PBE0-D3(BJ) gives the gas-phase reaction InMe2(iPr-amd) → InMe2 + iPr-amd (iPr-amd: N,N'-diisopropylacetamidinato) a shortest In-N distance to the leaving ligand in the reactant of 2.225 Å, a longest In-N distance to the leaving ligand in the reactant of 2.228 Å, a total Wiberg-Mayer bond order to the leaving ligand of 0.96, a Bader charge on the leaving ligand in the reactant of -0.59 e and an electronic dissociation energy to unrelaxed fragments of 396 kJ/mol.